Simulation summary

When C on O's site next to C on O's site in bixbyite In2O3 (Ia-3) (charge +2) is calculated with DFT-r2SCAN, the q_Bader(In) for one atom 2.2 Å from the defect center is 1.79 e, the q_Bader(In) averaged over 2 atoms 2.8 Å from the defect center is 1.90 e, the q_Bader(O) averaged over 2 atoms 2.9 Å from the defect center is -1.27 e, the q_Bader(In) averaged over 2 atoms 2.9 Å from the defect center is 1.90 e, the q_Bader(O) averaged over 2 atoms 3.2 Å from the defect center is -1.27 e and the q_Bader(O) for one atom 3.4 Å from the defect center is -1.28 e.